- BeCd7SnSi7As12P4 (P1): HSEsol theoretical density 4.93 g/cm^3, energy above the convex hull of competing phases 31 meV per atom
- ordered Rb$_{0.5}$K$_{0.5}$F (No. 194): r2SCAN+rVV10 theoretical density 3.39 g/cm^3, energy above the convex hull of competing phases 11 meV per atom, crystal binding energy relative to isolated atoms 3.81 eV atom⁻¹
- Dy5Lu3Mg2Ir2 (F-43m): r2SCAN bulk modulus B$_{0}$ 62 GPa
- Ba$_{3}$ScNb$_{3}$O$_{12}$ (No. 166): HSE06 computed minimum direct band gap 3.64 eV, theoretical density 5.77 g/cm^3, energy above the convex hull of competing phases 47 meV per atom
- Hf$_{3}$SnN$_{2}$ (No. 194), (20$\bar{2}$1) surface: r2SCAN surface energy per unit area 1.63 J m-2
- ZnInGaSnN4 (I-4), neutral Ga vacancy: r2SCAN (remark: unsure) net moment change per monovacancy (ΔM$_{vac}$) 0.00 μ_B
- MgZrO$_{3}$ (magnesium zirconate) (No. 161): r2SCAN elastic shear modulus 89 GPa, Young's modulus 226 GPa
- ScTiO3 (R-3): r2SCAN+U elastic shear modulus 58 GPa, Young's modulus 158 GPa
- Si20S39 (P1): a fit to the RPA's screening (on r2SCAN's bands) range-separation parameter μ 1.25 Å⁻¹
- Rh$_{3}$Cu$_{2}$Al$_{4}$ (No. 139), (107) surface: r2SCAN surface energy per unit area 1.94 J m-2
- CuIn$_{2}$Sn$_{2}$ (No. 100), (100) surface: r2SCAN work function 4.17 eV
- Sr$_{5}$LaAlHf$_{3}$Ge$_{2}$O$_{18}$ (No. 8), (010) surface, against: GaN: DD-RSH-CAM, as a correction to r2SCAN (remark: a learned potential puts a cut that couldn't be used 0.20 J/m² lower) depth of the valence band maximum below the vacuum level from DD-RSH-CAM 8.23 eV, EA (DD-RSH-CAM) 0.50 eV
- MgAl$_{2}$GeAs$_{4}$ (No. 31), (230) surface: r2SCAN+rVV10 surface energy per unit area 0.82 J m-2
- NiV$_{3}$O$_{6}$ (No. 146): r2SCAN mean atomic volume 9.7 Å³/atom
- zinc metaborate (I4̄), (103) facet: r2SCAN surface energy per unit area 1.23 J m-2
- Zr$_{2}$Ag$_{2}$Al (No. 139): r2SCAN elastic shear modulus 44 GPa, Young's modulus 116 GPa